Computed values

compound	case	theory	remark	reaction energy of ligand uptake [eV]
beta-ZrF4 (-111)	reaction Zr* + F* + CH3OH(g) → Zr(OCH3)* + HF(g) at a top Zr atom (originally bonded to 6 F), in-plane supercell area: 1.80 nm2	RPBE//r2SCAN+rVV10	not checked against measurements	0.20
(111)-oriented bixbyite In2O3 with a clean surface	reaction InCl3(NH3)* + NH3(g) → InCl3(NH3)2* at a top In atom (originally bonded to 5 O), in-plane supercell area: 1.78 nm2	HSE06-D3(BJ)//r2SCAN+rVV10	not checked against measurements; a state may be metastable	-1.23
α-AlF3(01-12) at its fivefold site	reaction Al(acac)2* + F* + Hacac(g) → Al(acac)3* + HF(g) at a top Al atom (originally bonded to 5 F), 1.92 nm² cell	rev-vdW-DF2//r2SCAN+rVV10	not checked against measurements; a state may be metastable	1.35
fluorinated m-HfO2(-111) with 18.3 F/nm²	reaction Hf(C2H5)* + F* + Zn(C2H5)2(g) → Hf(C2H5)2* + ZnF(C2H5)(g) at a top Hf atom (originally bonded to already come out onto the surface, 6.3 Å from its site, and has 6 F), reconstructed surface, 1.31 nm² cell	HSE06-D3(BJ)//r2SCAN+rVV10	not checked against measurements; the surface has many rebuilt forms, and lower ones may exist; the surface is metastable, as it has a lower form	1.13